Simulation summary

Task: estimate the r2SCAN+rVV10 result for the reaction Si-H* + Ta(OEt)5 → Si-Ta(OEt)4* + EtOH (ligand exchange on a hydrogen-ended surface) on H-saturated Si(100)-2×1 (two H per dimer, one on each Si) (in-plane supercell area of 1.18 nm²).
Answer: d(Ta–Si) of the new bond in the product 2.61 Å

Q: What does hybrid DFT (HSE06) give for Sn on Hf's site in HfSiO4 (space group I41/amd) (charge +1, spin 1/2, about C1 symmetry, nucleus: Si with 4 O at 1.60 to 1.66 Å, 1.66 Å from the atom with the most spin) (remark: the isotropic part lacks core polarization)?
A: The weakest principal silicon-29 hyperfine coupling is 19.8 MHz, the median-magnitude eigenvalue of A(²⁹Si) is 22.1 MHz and the ²⁹Si HF tensor principal value Aii (largest in magnitude) is 22.8 MHz.

Q: What does DFT (r2SCAN) give for a Ga atom (bonded to 5 O; 3.65 Å from the defect) at an O vacancy (charge +2; the missing O was bonded to 2 Ga and 1 Zn; nearest metals Zn at 2.1 Å, Ga at 2.3 Å, Ga at 2.9 Å, Ga at 3.0 Å and Zn at 3.7 Å) in amorphous oxide with a metal composition of In:Ga:Zn = 1:2:1 (remark: not checked against measurements; a learned potential made the glass; without the cell's charged background, about 0.2 eV higher per unit of positive charge; with the core hole its sign may differ)?
A: The initial-state gallium 1s core-electron binding energy minus its mean value in the film without defects is 0.27 eV and the defect-induced initial-state shift in the Ga 1s binding energy of the same atom is 0.25 eV.

Q: What does RPBE//r2SCAN+rVV10 give for the removal of one surface atom as YF3(g) on (111)-oriented bixbyite Y2O3 fluorinated to 3.1 bridging F per nm² and then covered with 4.1 adsorbed HF per nm² (surface area of 1.94 nm² per cell) (remark: not checked against measurements; a rebuilt layer, which a real surface needn't reach; an upper bound)?
A: The E_removal (easiest site found, any ligands from the surface) is 4.31 eV.

Q: What does r2SCAN ΔSCF give for a substitutional Sn impurity at the Zn site (Sn_Zn) in zincblende ZnSe (charge +2, atom: Zn with 4 Se at 2.42 to 2.55 Å, 4.1 Å from the defect) (remark: such values missed their lab check, which had only other elements)?
A: The Zn 2p core-electron binding energy shift (ΔCEBE) relative to the pristine lattice is 0.74 eV, the initial-state component of the zinc 2p XPS chemical shift, referenced to the defect-free host is 0.76 eV and the screening contribution to the Zn 2p binding-energy shift with respect to the pristine crystal is -0.02 eV.

Task: estimate the DFT (LDA) result for the polar Pca2₁ phase of HfO2 with 6.25 cat.% In and compensating vacancies on 1.56% of O sites ((111) epitaxial film, biaxial strain of +2%, alloy modelled by one Hf30In2O63 SQS, spatially uniform switching where the spacer layers turn polar and the polar layers turn into spacers) (remark: the same calculation in r2SCAN+rVV10 missed its lab check; another path to the same state is lower; real films switch at far lower fields).
Answer: intrinsic coercive field from the maximum slope of the switching path, forward 18.0 MV/cm and Ec (intrinsic, max. path slope, backward) 13.9 MV/cm

Q: What does transition-state theory with Eckart tunneling on ωB97M-V//ωB97X-D3(BJ) give for the gas-phase reaction Ta(CH3)2(OH)Cl2 + H2O → Ta(CH3)(OH)2Cl2 + CH4 (remark: this method missed its lab check on rates)?
A: The log₁₀ reaction probability per collision (100 °C, high-pressure limit) is -9.0, the log₁₀ reaction probability per collision (200 °C, high-pressure limit) is -8.2, the log₁₀ reaction probability per collision (300 °C, high-pressure limit) is -7.6 and the log₁₀ reaction probability per collision (400 °C, high-pressure limit) is -7.1.

Q: What does harmonic transition-state theory on optB88-vdW//rev-vdW-DF2 give for the reaction SiH4* → SiH3* + H* on Si-terminated MnP-type RhSi(011) (axes b < a < c) precovered with 4.4 CH2CHCH2 per nm² (1.58 nm² cell) (remark: the same calculation in rev-vdW-DF2 missed its lab check on clean surfaces' barriers; the saddle has no imaginary mode on a rigid slab; the saddle is mainly another motion than the bond's breaking)?
A: The log10 kf(200 °C) in s⁻¹ is 1.0, the log10 kf(300 °C) in s⁻¹ is 2.6, the log10 kf(400 °C) in s⁻¹ is 3.8, the log10 of the reverse rate constant in s⁻¹ at 300 °C, per site at unit coverages is -0.4 and the log10 of the probability of reaction per impinging gas molecule at 300 °C, provided the layer does not block it is -8.8.